{"formula": "3-hexyne adsorbed on amorphous SiO2 with 4.1 OH per nm²", "case": "coverage 0.69 per nm², intact", "xc": "ωB97M-V//r2SCAN+rVV10", "remark": "the same calculation in r2SCAN+rVV10 missed its lab check; one small patch, and a learned potential made the glass; the surface is metastable, as it has a lower form", "electronic adsorption energy ΔE_ads, exothermic negative [eV]": -0.86}
{"formula": "butane adsorbed on hydroxylated α-Al2O3(0001), with 15.3 bridging OH per nm²", "case": "coverage 0.73 per nm², intact", "xc": "RPBE-D3//r2SCAN+rVV10", "remark": "not checked against measurements", "electronic adsorption energy ΔE_ads, exothermic negative [eV]": -0.48}
{"formula": "Mo(N(CH3)2)4 adsorbed on Mo(110) precovered with 9.1 NH per nm²", "case": "1.75 nm² cell", "xc": "rev-vdW-DF2", "remark": "this method missed its lab check on clean surfaces; the layer rearranges into a higher form than its reference, and a lower one may exist", "adsorbate binding energy (negative = attractive) [eV]": -1.26}
{"formula": "SiMe3Cl adsorbed on Si0.5Ge0.5(100)-(2×1), with one H on each dimer atom", "case": "coverage 0.82 per nm², intact", "xc": "ωB97M-V//r2SCAN+rVV10", "remark": "not checked against measurements; one random arrangement of the alloy", "electronic adsorption energy ΔE_ads, exothermic negative [eV]": -0.41}
{"formula": "SiH2(NMe2)2 adsorbed on hydroxylated anatase TiO2(001), with 4.7 terminal OH per nm²", "case": "coverage 0.78 per nm², intact", "xc": "RPBE-D3//r2SCAN+rVV10", "remark": "not checked against measurements; the real surface's reconstruction is left out", "electronic adsorption energy ΔE_ads, exothermic negative [eV]": -0.97}
{"formula": "adsorbed N2 on Rh(111) with preadsorbed NH at 7.9 per nm²", "case": "1.01 nm² cell", "xc": "r2SCAN+rVV10//rev-vdW-DF2", "remark": "the same calculation in rev-vdW-DF2 missed its lab check on clean surfaces; the slab's lower magnetic state isn't used", "adsorbate binding energy (negative = attractive) [eV]": -0.40, "coverage-induced change in adsorption energy from the clean surface (positive if weaker) [eV]": 0.35}
{"formula": "N2 bound to hydroxylated monoclinic ZrO2(-111), areal density of bridging OH 4.5/nm²", "case": "coverage 0.75 per nm², intact", "xc": "HSE06-D3//r2SCAN+rVV10", "remark": "not checked against measurements", "electronic adsorption energy ΔE_ads, exothermic negative [eV]": -0.32}
{"formula": "SiH4 on H-covered Co(0001) (θ_H = 1 ML, fcc hollows)", "case": "coverage 1.19 per nm², intact", "xc": "vdW-DF2", "remark": "not checked against measurements", "electronic adsorption energy ΔE_ads, exothermic negative [eV]": -0.19}
{"formula": "SiCl4 on the chlorinated monoclinic HfO2 (-111) surface (Cl: 2.3 terminal, 6.9 bridging per nm²)", "case": "coverage 0.76 per nm², intact", "xc": "RPA+rSE@PBEsol//r2SCAN+rVV10", "remark": "not checked against measurements", "electronic adsorption energy ΔE_ads, exothermic negative [eV]": -0.35}
{"formula": "iPrOH adsorbed on a free sheet of graphene", "case": "coverage 0.77 per nm², intact", "xc": "rev-vdW-DF2//r2SCAN+rVV10", "electronic adsorption energy ΔE_ads, exothermic negative [eV]": -0.30}
{"formula": "NO/Ir(111) (methylcyclopentadienyl precoverage 1.9 nm⁻²)", "case": "1.61 nm² cell", "xc": "RPBE//rev-vdW-DF2", "remark": "the same calculation in rev-vdW-DF2 missed its lab check on clean surfaces", "adsorbate binding energy (negative = attractive) [eV]": -1.52}
{"formula": "W(CO)6 adsorbed on hydroxylated hexagonal La2O3(0001), with 10.0 OH per nm²", "case": "coverage 0.83 per nm², intact", "xc": "ωB97M-V//r2SCAN+rVV10", "remark": "not checked against measurements; one of several forms of this termination; the surface is metastable, as it has a lower form; a bond of the surface opens", "electronic adsorption energy ΔE_ads, exothermic negative [eV]": -1.21}